ωB97M-V/SMD//B3LYP-D4 with no outer waters run on [Y(C4H5O6)(H2O)6]2+ in water, dodecahedral, singlet, ligand bound by 1 alcohol OH and 1 carboxyl O, protonated at alcohol O, carboxyl O and coordinated alcohol O; ligand, in any protonation state: L-tartrate finished: net atomic charge of yttrium from intrinsic atomic orbitals = 1.48 e, q(L-tart), IAO = -0.57 e, mean IAO partial charge on the H₂O ligands = 0.18 e, IAO charge on the most positive H = 0.438 e